Calculated properties

When ordered Ba0.5Sr0.5Bi3 [P4/mmm] is calculated with DFT-PBEsol, the atomic volume is 31.9 Å3/atom. We ran DFT-PBE on the hafnium zirconium titanium silicide HfZrTi2Si8 [Cm] and found that its shortest Si nearest-neighbour distance is 2.408 angstrom and its maximum first-shell bond length around silicon is 3.127 angstrom. When the indium gallium aluminum nitride InGaAl2N4 [I-4] (+2.4% uniaxial strain along [100]) is calculated with DFT (LDA), the static ε_r is 9.9. When the niobium arsenide NbAs [I41md] (+2% biaxial strain in the (001) plane) is calculated with DFT-PBEsol, the strain-induced change in total energy is 13.38 meV atom⁻¹ and the average in-plane normal stress (+ tensile, − compressive) is 5.936 GPa. When ordered Na0.6Li0.4Cl [C2/m] is calculated with AM05, the lowest ω_opt(Γ) (< 0 if imaginary) is 53.04 1/cm. When the niobium telluride NbTe2 [R3m] (at 8 GPa) is calculated with PBE+D3(BJ), the lattice parameter a is 3.495 angstrom, the unit-cell parameter c is 19.16 angstrom, the calculated density is 8.557 g/cm3, the nearest-neighbor distance averaged over all atoms is 2.738 angstrom and the mean distance d_avg of the 3 nearest atoms from the Te site is 2.739 angstrom. Experiment gives NbTe2 (hexagonal) at ambient pressure a density of 7.6 g/cm³ (298 K). When NaLi3H8N4 [I-4] is calculated with DFT-PBEsol, the computed energy gap is 2.62 eV. We ran AM05 on ThNi2Ge2 [I4/mmm] (+1.5% biaxial strain in the (001) plane, other dimensions held) and found that its D(E) averaged from about 0.2 eV below to about 0.2 eV above E_F is 0.550 states/eV per atom, its strain-induced change in total energy is 7.507 meV atom⁻¹ and its average in-plane normal stress (+ tensile, − compressive) is 4.769 GPa.